First-principles data

PBEsol gives the band of the antisymmetric Mo-Cl stretch of Cl bonded to Mo (one mode per cell) at the reacting site before the step O-MoCl4* + H2O → O-MoCl3(OH)* + HCl (earlier: MoCl5 binds at O-H and loses Cl as HCl) on hydroxylated (101) face of α-cristobalite SiO2 with 4.9 OH nm⁻² present as single silanols (cell area 1.6 nm²) (remark: not checked against measurements; less sure, as it couples to atoms that were held) an IR intensity per cell with the field normal to the surface of 0.6 km/mol. r²SCAN+rVV10 gives the band of the twist of NH2 bonded to Hf and Si (mixed with the rock of NH2 bonded to Hf and Si; 2 modes per cell) at the reacting site after the step N-H* + Hf(OMe)4 → N-Hf(OMe)3* + MeOH on β-Si3N4(0001) with 6.0 NH2 and 6.0 NH per nm² (1.5 nm² cell) (remark: not checked against measurements; the product may have lower forms) an IR intensity per cell with the field normal to the surface of 8.6 km/mol. PBEsol gives the band of the Ge-Si stretch of SiH3 bonded to Ge (one mode per cell) at the reacting site after the step SiH3CH3(g) → SiH3* + CH3* (at the two atoms of one dimer (bare Ge and bare Ge)) on otherwise H-terminated Si(001)-2×1 (cell area 2.4 nm²) (remark: not checked against measurements; the product may have lower forms; rough, from few k-points) an absolute IR intensity A per cell (E ∥ surface, both directions summed) of 0.4 km/mol. r²SCAN+rVV10 predicts that the band of the torsion of CH3 bonded to N (mixed with the torsion of CH3 bonded to Si; the lower in wavenumber of 2 such; one mode per cell) at the reacting site after the step O-H* + SiMe2(NMe2)2 → O-SiMe2(NMe2)* + HNMe2 on hydroxylated m-HfO2(-111) with 2.3 terminal and 2.3 bridging OH groups per nm² (cell area 1.3 nm²) (remark: not checked against measurements; the product may have lower forms) has an IR intensity per cell with the field normal to the surface of 0.2 km/mol.